Q: What does HSE06//r2SCAN+rVV10 give for the removal of one surface atom as Ge(g) on Ge(110):H (1 ML H on the top Ge atoms) after adsorption of 0.7 O per nm² (1.36 nm^2 surface supercell) (remark: not checked against measurements; an upper bound)?
A: The removal energy at the easiest site found, with any ligands taken from the surface is 6.10 eV.

Task: estimate the RPBE//r2SCAN+rVV10 result for the removal of one surface atom as SiF2(g) on F-for-OH exchanged Si(111) (2.6 per nm²) starting from one OH on every top Si (1.15 nm^2 surface supercell) (remark: not checked against measurements; an upper bound).
Answer: removal energy at the easiest site found, with any ligands taken from the surface 3.83 eV